First-principles data

With r²SCAN-D4//ωB97X-D3(BJ), we obtain for the gas-phase EI fragmentation pathway TiCl2Br2 + e⁻ → TiCl2Br + Br⁺ + 2e⁻ (remark: not checked against measurements) a thermochemical onset at 0 K of 15.33 eV. Calculations on Co substituting for Ga (Co_{Ga}) in wurtzite gallium nitride (defect density 1e20 cm-3, -1 charge state, 3 unpaired spins, electron-phonon scattering not included) with r²SCAN + T-matrix and Boltzmann transport (remark: this method missed its lab check on dopants that give free carriers; the defect's scattering is probably a little low; leaves out scattering by the defect's spin or reorientation) yield a mode-averaged phonon-defect scattering rate at ν = 1 THz of 0.024 ns⁻¹, a mode-averaged phonon-defect scattering rate at ν = 1.5 THz of 0.12 ns⁻¹, a mode-averaged phonon-defect scattering rate at ν = 2 THz of 0.37 ns⁻¹, a mode-averaged phonon-defect scattering rate at ν = 3 THz of 1.9 ns⁻¹, a mode-averaged phonon-defect scattering rate at ν = 4 THz of 8.6 ns⁻¹ and a mode-averaged phonon-defect scattering rate at ν = 6 THz of 19 ns⁻¹. Calculations on the gas-phase reaction La(dmap)3 + H2O → La(OH)(dmap)2 + Hdmap (dmap: 1-dimethylamino-2-propoxo) with r²SCAN-D4//PBE0-D3(BJ) (remark: not checked against measurements; the saddle lies below the separated products; the reactants first form a complex; the barrier from the reactants' complex may be much higher) yield an enthalpy of activation at 298 K (one step, relative to separated reactants) of -64.8 kJ/mol. With LAK with a full core hole on r²SCAN geometries, we obtain for an O atom (of a hydroxyl; neighbours Ga at 1.89 Å (which has 4 O), Zn at 2.03 Å (4 O); H at 0.984 Å; 0.98 Å from the defect) at interstitial H (charge +1; as a hydroxyl; nearest metals Ga at 2.3 Å, Ga at 2.4 Å, Zn at 2.6 Å, Zn at 2.6 Å and Ga at 2.9 Å) in a-InGaZnO4 (broadened by 1 eV, energy scale aligned to the experimental peak of ZnO) (remark: not checked against measurements; a learned potential made the glass) an O K-edge σ_abs at peak 1 of 3 of 1.32 Mb, an O K-edge absorption cross section at the 2nd of 3 peaks of 1.27 Mb and an O K-edge XANES intensity at the top of peak 3 of 3 (as a cross section) of 0.44 Mb. Calculations on gaseous AlMe2(NiPr2) (name: (diisopropylamido)dimethylaluminium) with PBE0-D3(BJ)//ωB97X-D3(BJ) (remark: not checked against measurements) yield an adiabatic ionization energy of 7.03 eV. With harmonic transition-state theory on optB88-vdW//rev-vdW-DF2, we obtain for the fragmentation CH2NC(a) → CH2(a) + CN(a) on (10-11)-oriented ε-TaN with nitrogen termination (remark: the same calculation in rev-vdW-DF2 missed its lab check on barriers) a log10(k1/s⁻¹), forward step, T = 200 °C of 4.3, a log10(k1/s⁻¹), forward step, T = 300 °C of 5.9, a log10(k1/s⁻¹), forward step, T = 400 °C of 7.1 and a base-10 logarithm of the per-site reverse rate constant in s⁻¹ at 300 °C and unit coverages of -2.9. Calculations on P42/mnm SnO2 with [H_O] = 1.7×10²¹ cm⁻³ (3.12% of O sites) (without spin-orbit coupling, periodic arrangement of neutral dopant atoms, undoped bulk r2SCAN cell dimensions) with r²SCAN (remark: the same calculation in HSE06 missed its lab check) yield a band-filling shift of the absorption edge for as many electrons in the rigid bands of the dopant-free host of 1.818 eV, a m*_opt (undoped host, rigid bands, same electron concentration) of 0.454 m_e and an unscreened plasma energy of the undoped host in the rigid-band approximation at the same electron concentration of 2.29 eV. With r²SCAN with spin–orbit coupling + Boltzmann transport with a constant relaxation time, we obtain for fluorite-type LaH2 (space group Fm-3m) (r2SCAN structure) (remark: the same calculation in r2SCAN missed its lab check on Hall coefficients for a constant mean free path) a normal Hall coefficient at 295 K (low field, negative for n-type conduction) of -0.909 ×10⁻¹⁰ m³/C. With B2GP-PLYP-D3(BJ)//ωB97X-D3(BJ), we obtain for the gas-phase dissociative electron attachment e⁻ + CF3C≡CF → C3F3⁻ + F (parent molecule: tetrafluoropropyne) (remark: not checked against measurements) a thermochemical onset at 0 K of 2.87 eV. Calculations on the dissociation of adsorbed HfNF into adsorbed HfF and N on Hf/N-terminated HfN(100) with RPBE//rev-vdW-DF2 (remark: the saddle has no imaginary mode on a rigid slab; the program warned about an electronic state) yield an activation energy from the adsorbed reactant of 2.98 eV. With r²SCAN+rVV10, we obtain for the reaction [C5H7O2]* + Hf(NMe2)4 → NMe2* + [C5H7O2]Hf(NMe2)3* (Hf(NMe2)4 = tetrakis(dimethylamido)hafnium) at a full inhibitor layer of acetylacetone (enol) (bound by Hacac → C5H7O2* + ½ H2; 3.3 per nm²) on bare Mo(110) (1.54 nm² cell) (remark: an unconfirmed saddle) a net Bader charge of the reacting Mo atom at the TS of 0.33 e, a net Bader charge of the reacting O atom at the TS of -1.27 e, a net Bader charge of the reacting Hf atom at the TS of 2.47 e and a net Bader charge of the reacting N atom at the TS of -1.14 e. With DFT-LDA, we obtain for Hf0.5Zr0.5O2 with the monoclinic P21/c structure, Er acceptors on 18.8% of the cation sublattice, O-site vacancies (4.69%) providing charge compensation (no applied stress, one SQS realization with cell contents Hf13Zr13Er6O61) an average low-frequency dielectric constant at constant strain of 17.4, a smallest principal static relative permittivity, strain-clamped of 15.5, an intermediate principal low-frequency dielectric constant at constant strain, ionic plus electronic of 17.9 and an ε_max^S (static, largest principal value) of 19.0. With DD-r²SCAN, we obtain for C on Si's site next to a vacancy of Si in zinc-blende SiGe (space group F-43m) (an ordered alloy, net spin 1 μB at charge +1 and 0 μB at charge 0) (remark: the same atoms are lower as another defect; the spin is unsure; may be a broken-symmetry spin state) a (+/0) thermodynamic transition level above the valence band edge of 0.07 eV and a (+/0) thermodynamic transition level below the conduction band edge of 1.03 eV. Calculations on gaseous CFBr3 (name: tribromofluoromethane) with PBE0-D3(BJ)//ωB97X-D3(BJ) yield a first vertical ionization energy of 10.20 eV. With optB88-vdW//rev-vdW-DF2, we obtain for an adlayer of cod on Al-terminated θ-CuAl2(001) (1.46 nm² cell, cod: 1,5-cyclooctadiene) (remark: not checked against measurements; lies above a mixture of thinner and denser layers in rev-vdW-DF2) an average adsorption energy per adsorbate at a coverage of 1.4 nm⁻² (negative if bound) of -1.48 eV and an average adsorption energy per adsorbate at a coverage of 2.1 nm⁻² (negative if bound) of -1.51 eV. With PBE0-D3(BJ)//ωB97X-D3(BJ), we obtain for the gas-phase dissociative ionization e⁻ + c-C5F8 → C5F7⁺ (SMILES F[C]1C(F)=C(F)C(F)(F)C1(F)F) + F + 2 e⁻ (parent molecule: octafluorocyclopentene) a thermochemical onset at 0 K of 12.95 eV.